First-principles data

Task: estimate the HSE06 hybrid DFT result for WPt2Cu in P4/mmm (+1.5% biaxial strain in the (100) plane).
Answer: lowest optical phonon at the zone centre (negative if imaginary) 98.16 cm⁻¹

Task: estimate the DFT-LDA result for CuGe2Sb3 in Imm2.
Answer: volume 27.3 Å³ per atom

Q: What does r2SCAN meta-GGA give for SnAuZr₃Hf₃ in R3, no. 146?
A: The energy of formation is -0.34 eV per atom.

Q: What does EAM (force field) give for C16 NiZr₂ in I4/mcm, no. 140 ([110] axis strained uniaxially by +1.5%)?
A: The energy relative to the unstrained cell is 1.603 meV/atom and the uniaxial stress, positive in tension is 1.899 GPa.

Q: What does PBEsol+DMFT give for Ir4Ni in R-3m?
A: The largest lasting moment of a d shell in the paramagnet is 0.186 μB, the largest instantaneous moment of a d shell is 1.060 μB and the mass enhancement of the quasiparticles is 1.189.

Q: What does r2SCAN meta-GGA give for PbVO₂ in R3̄m, no. 166?
A: The lowest optical phonon at the zone centre (negative if imaginary) is 27.05 cm⁻¹.

Q: What does HSE03 give for Si₃CSn₂ in Imm2, no. 44 (+0.75% biaxial strain parallel to (100))?
A: The volume is 20.7 Å³ per atom.

Q: What does HSE06 hybrid DFT give for RbLiZrF6 in P312 (remark: doubtful)?
A: The mean electron mass is 5.58 electron masses.